Crystal	System	Functional	Remark	Result
otherwise H-saturated Si(001)(2×1)	reaction SiH3Cl(g) → SiH2Cl* + H* (dissociative adsorption) at the two atoms of one dimer (bare Si and bare Si), in-plane supercell area 2.36 nm²	r2SCAN+rVV10	-	difference in zero-point energy between the transition state and the adsorbed state -0.01 eV; zero-point vibrational contribution to the energy of the activated complex, relative to the separated reactants 0.01 eV; change in zero-point energy on adsorption, before reaction 0.02 eV; zero-point correction to ΔE_rxn, from the separated reactants to the product 0.04 eV
α-cristobalite SiO2(101) with 4.9 single silanols per nm²	reaction O-H* + Ni(acac)2 → O-Ni(acac)* + Hacac (first ligand exchange), 1.63 nm² cell	r2SCAN+rVV10	its electronic state is in doubt	difference in zero-point energy between the transition state and the adsorbed state -0.06 eV; zero-point vibrational contribution to the energy of the activated complex, relative to the separated reactants -0.05 eV
otherwise H-covered Si(110)	reaction SiH2CH3* + H* → SiH2* + CH4(g) (elimination from an adsorbed fragment; the group's CH3 leaves with the other site's H) at two bonded surface atoms (Ge-SiH2CH3 and Ge-H), 1.25 nm² cell	r2SCAN+rVV10	-	zero-point correction to the activation barrier (from the start of the path) -0.09 eV